[LDA] monoclinic intermetallic AgCu5Sn2 (No. 6), -0.75% uniaxial strain along [100]: a-axis length = 4.792 Å, unit-cell edge length b = 4.292 Å, lattice parameter c = 5.498 Å, density = 9.737 g/cm^3, average distance from each atom to its closest neighbor = 2.600 Å, distance from silver to the closest atom in its first coordination shell = 2.623 Å
[PBEsol] bcc aluminium: a-axis length = 3.211 Å, density = 2.706 g/cm^3, average distance from each atom to its closest neighbor = 2.781 Å; vs measured: Al (Fm-3m): density 2.71 g/cm³ (rolled)